Calculated properties

formula	method	remark	result
gas-phase reaction SeCl(NMe2) → SeCl + NMe2	CCSD(T)//PBE0-D3(BJ)	not checked against measurements	enthalpy of bond dissociation at 298 K 234.2 kJ/mol
gas-phase reaction GeH3(NHMe) → GeH3 + NHMe	CCSD(T)//PBE0-D3(BJ)	not checked against measurements	enthalpy of bond dissociation at 298 K 323.5 kJ/mol
gas-phase reaction AlCl3(SMe2) → AlCl3 + Me2S	CCSD(T)//PBE0-D3(BJ)	-	enthalpy of bond dissociation at 298 K 119.0 kJ/mol
gas-phase reaction Pb(OMe)2 → Pb(OMe) + OMe	ωB97M-V//PBE0-D3(BJ)	not checked against measurements	enthalpy of bond dissociation at 298 K 263.5 kJ/mol; Gibbs free energy change of the reaction at 298 K and 1 bar 217 kJ/mol; Gibbs free energy change of the reaction at 500 K and 1 bar 183 kJ/mol; Gibbs free energy change of the reaction at 700 K and 1 bar 149 kJ/mol